Within TM, iron incorporated on the copper sublattice (Fe_{Cu}) in CaCu3Ir4O12 (space group #204) (1 of 6 replaced) (remark: doubtful: the average over energy may be far from the value at the Fermi level itself, and can even change the other way) is found to have a density of states within about 0.4 eV of the Fermi level of 0.577 states/eV per atom.

Within r²SCAN, a neutral nitrogen interstitial defect (N_{i}) in CaNiCuSi2 (space group #119) (supercell size: 25 atoms, reference: pure elements) is found to have a formation energy of -0.89 eV.

Within r²SCAN, divanadium phosphide (space group #62) is found to have a lattice constant a of 6.133 Å, a lattice constant b of 3.262 Å and a lattice constant c of 7.522 Å.

NaLiTiCrSe4 (space group #10) was studied in PBEsol+DMFT, where its largest lasting moment of a d shell in the paramagnet equals 3.402 μB and its largest instantaneous moment of a d shell equals 3.594 μB.

Within rMS-RPBEl, a free-standing 2D crystal of Sn2HfSiO6 (space group #146) (1L nanosheet) (remark: doubtful: it includes the strain energy of another functional's geometry) is found to have a formation energy of -2.15 eV/atom.

Within GGA-PBEsol, indium incorporated on the tin sublattice (In_{Sn}) (11-fold site) in LaRhSn5 (space group #123) (1 of 20 replaced) is found to have a density of states within about 0.4 eV of the Fermi level of 0.469 states/eV per atom.

Within HSE, Ti3Fe3AsP2 (space group P-62m) is found to have a density of states within about 0.4 eV of the Fermi level of 0.338 states/eV per atom.

Within MS-B86bl, the CaTi2N3 (0 1 0) surface (space group #71) (10.3 Å thick) (remark: doubtful: it includes the strain energy of another functional's geometry) is found to have a surface energy of 1.11 J/m2.

The (110) surface of BaPt2Sb2 (space group C2/m) (4.8 Å film) was studied in r2SCAN+rVV10+SOC (remark: doubtful: it includes the strain energy of another functional's geometry), where its surface energy equals 0.74 J/m2.

Within r²SCAN, the HfTiNbSi6 (1 1 0) surface (space group #44) (9.1 Å thick) is found to have a mean distance to the nearest neighbour of 2.592 Å, a distance between the film's outermost nuclei of 7.008 Å and a shortest distance between two atoms of 2.495 Å.

InSbSe2 (space group R-3m) was studied in GGA-PBEsol, where its lowest optical phonon at the zone centre (negative if imaginary) equals 56.66 cm⁻¹.

LaYCoIn (space group #36) was studied in GGA-PBEsol, where its density of states within about 0.4 eV of the Fermi level equals 0.736 states/eV per atom and its energy of mixing from La2CoIn and Y2CoIn in the Cmcm structure equals -4.448 meV/atom.

O substituting for Se (site 3 of 3) in MgCu2SiSe4 (space group Pmn21) (1 in 16) was studied in TM, where its theoretical widest gap near the Fermi level equals 0.975 eV and its theoretical gap between filled and empty levels equals 0.975 eV.

the BaWN3 (0 0 1) surface (space group #12) (12.4 Å thick) was studied in mBEEF, where its electron affinity equals 2.14 eV.

Within r²SCAN, Pd3PtNi6 (space group #6) is found to have a net magnetic moment of 0.63 μB/atom.

Within r2SCAN+D3(BJ), a free-standing 2D crystal of NbPtS2Se2 (space group #6) (thickness of 3 layers) is found to have a density of states within about 0.2 eV of the Fermi level of 0.522 states/eV per atom.

Cobalt incorporated on the indium sublattice (Co_{In}) (next to 1 Ga and 3 S) in InGaSSe (space group #160) (Co doping level: 12.5%) was studied in HSE06+D3(BJ), where its theoretical widest gap near the Fermi level equals 0.842 eV, its theoretical gap between filled and empty levels equals 0.298 eV, its net spin moment of the cell equals 2 μB and its largest spin moment on one atom equals 2.299 μB.

Within r²SCAN, Sr3Zn3Si2Ge (space group #155) is found to have a density of 4.484 g/cm³, a mean distance to the nearest neighbour of 2.747 Å, a lattice constant a of 7.357 Å, a lattice constant c of 13.93 Å, a mean distance from Si to its 3 nearest neighbours of 2.435 Å and a mean distance from Ge to its 3 nearest neighbours of 2.487 Å.

Within r2SCAN+rVV10, ZrSn2S4Se2 (space group #12) is found to have a formation energy of -0.93 eV/atom.

Germanium incorporated on the arsenic sublattice (Ge_{As}) in B4P2AsSb (space group #8) (1 of 4 replaced) was studied in revTPSS (remark: doubtful: it includes the strain energy of another functional's geometry), where its substitution energy equals 0.76 eV.

Within GGA-PBEsol, the Mg3Zr2 (0001) surface (space group #166) (12.9 Å thick) is found to have a surface energy of 2.09 J/m2.

Sr2LaNbN4 (space group #31) was studied in DD-r2SCANH, where its theoretical widest gap near the Fermi level equals 3.174 eV and its theoretical gap between filled and empty levels equals 3.174 eV.

Within GGA-PBEsol, the CuGePSe (11-20) surface (space group #160) (17.3 Å thick) is found to have a theoretical band gap of 0.00 eV.

Within HISS, the (100) surface of NbWMo2 (space group Immm) (9.5 Å film) (remark: doubtful: it includes the strain energy of another functional's geometry) is found to have a surface energy of 4.00 J/m2.

Chromium incorporated on the rhodium sublattice (Cr_{Rh}) in L12 VRh3 (1 of 24 replaced) was studied in vdW-DF-cx, where its density of states within about 0.4 eV of the Fermi level equals 0.787 states/eV per atom, its spin polarisation near the Fermi level equals -1.29 %, its net spin moment of the cell equals 1.479 μB and its largest spin moment on one atom equals 1.669 μB.

Within r2SCAN+D3(BJ)-ATM, the rhombohedral ScCuO2 (11-20) surface (9.6 Å thick) is found to have an ionization energy of 4.26 eV.

Within GGA-PBEsol, the Ca3MgIn4 (1 1 0) surface (space group #123) (13.1 Å thick) (remark: doubtful: the cell's symmetry or starting geometry may have kept it from a lower structure) is found to have a density of states within about 0.2 eV of the Fermi level of 0.428 states/eV per atom.

Within r²SCAN, FeCo6Pd (space group #156) is found to have a density of states within about 0.2 eV of the Fermi level of 0.581 states/eV per atom, a spin polarisation near the Fermi level of -54.22 % and a largest spin moment on one atom of 2.890 μB.

Within r²SCAN, a neutral P vacancy (site 1 of 2) in Ga6N3P2As (space group Pm) (24-atom cell) is found to have a mean outward shift of the defect site's first shell of neighbours of -0.177 Å and a largest shift of a host atom of 0.387 Å.

Platinum incorporated on the copper sublattice (Pt_{Cu}) in sulvanite-type copper vanadium telluride (1 of 12 replaced) was studied in HSE, where its theoretical widest gap near the Fermi level equals 0.859 eV and its theoretical gap between filled and empty levels equals 0.000 eV.

Sc3IrRhCu (space group #12) was studied in GGA-PBEsol, where its volume equals 16.3 Å³/atom.

Within HSE, a neutral In vacancy in Li2InGaSe4 (space group I-4) (40-atom cell) (remark: doubtful) is found to have a theoretical widest gap near the Fermi level of 1.118 eV.